U-Ni compound UNi5 in No. 216 by r2SCAN meta-GGA => computed VBM–CBM gap 0.0 eV
Sc-Pt compound Sc2Pt in No. 62 by r2SCAN meta-GGA => density ρ 7.76 g/cm3, energy relative to competing phases -57 meV atom⁻¹, atomisation energy per atom 5.62 eV per atom, total density of states (TDOS) at EF 0.96 per eV per atom
Ru: the Ru(0001) surface with 1 C, 1 Ru and 3 H added, structure 95068c by our DFT code (PBEsol) => energy relative to the initial configuration -0.13 eV
delafossite CuO2Y in No. 166 by r2SCAN meta-GGA => volume per atom 15 Å³ per atom
SD-Li2NO2P by r2SCAN meta-GGA => electronic contribution to the dielectric constant from r2SCAN 2.85
LiLa2Rh3 in R-3m, (10-14) surface by r2SCAN meta-GGA => vacuum work function 3.0 eV
SrCoN in P42/mmc by r2SCAN+rVV10 => volume per atom 17 Å³ per atom
InAlSb2O8 in C2/c by r2SCAN meta-GGA => volume per atom 11 Å³ per atom
monoclinic copper(II) fluoride by r2SCAN meta-GGA => density ρ 4.90 g/cm3, energy relative to competing phases -197 meV atom⁻¹, atomisation energy per atom 3.72 eV per atom [experiment: density = 4.85 g/cm³, cohesive energy = 3.55 eV per atom (heats of formation)]
strontium copper arsenide (SrCu4As2) in No. 166 by GGA-PBE => net spin moment 0.0 μB/atom
Pb3TiO6 in R3, (10-14) surface by band alignment in G0W0 (on r2SCAN's bands) => E_vac − E_VBM at the G0W0 level 6.96 eV, electron affinity from one-shot GW 4.21 eV
Sr2Ca9O11 in C2/m by r2SCAN meta-GGA => computed Eg (direct) 4.32 eV
KLaPt4 in R-3m by r2SCAN+rVV10 => net spin moment 0.0 μB/atom
Rh-Ir-Pt compound Rh6IrPt4 in No. 12 by r2SCAN meta-GGA => net spin moment 0.0 μB/atom
layer of Pd3Au on the (111) face of palladium (strain −2%, temperature 180 °C) by VASP (RPBE) => d-band center εd -1.61 eV, minimum energy change for swapping with a second-layer atom 0.42 eV, adsorption energy of CO -1.49 eV, adsorbed CO coverage 0.35 ML
threefold vacancy beside Al and Mg in polar HfO2 at Δμ(O) = −2 eV by HSE06 hybrid DFT => energy depth of the first captured electron 1.05 eV, first-electron optical trap depth 2.25 eV, effective Hubbard U of the defect 0.135 eV, EB 2.43 eV